r2SCAN+rVV10 run on lithium strontium iodide (Li2SrI4) [No. 121] finished: net magnetic moment = 0.0 μB/atom
r2SCAN+U run on Fe(SeO4)(OH) [No. 9] finished: net magnetic moment = 0.0 μB/atom
r2SCAN+rVV10 run on NaSbSe2 [No. 227] finished: net magnetic moment = 0.0 μB/atom
r2SCAN+U run on FeHPO3 [No. 4] finished: net magnetic moment = 0.0 μB/atom
r2SCAN run on iridium vanadium oxide (IrVO4) [No. 9] finished: net magnetic moment = 0.0 μB/atom
r2SCAN+U run on NaCoTiO4 [P21/m] finished: net magnetic moment = 0.0 μB/atom
r2SCAN run on CuCoMnO4 [Imma] finished: net magnetic moment = 0.4 μB/atom
r2SCAN run on uranium rhenium boride (U2ReB6) [No. 55] finished: net magnetic moment = 0.0 μB/atom
PBE run on rubidium sodium cobalt oxide (RbNa7Co2O6) [No. 12] finished: net magnetic moment = 0.0 μB/atom
r2SCAN run on lutetium tungsten boride (LuW2B4) [No. 71] finished: net magnetic moment = 0.0 μB/atom
LDA run on sodium chromium titanium oxide (NaCrTiO4) [No. 11] finished: net magnetic moment = 0.0 μB/atom
r2SCAN run on MgAuPb [F-43m] finished: net magnetic moment = 0.0 μB/atom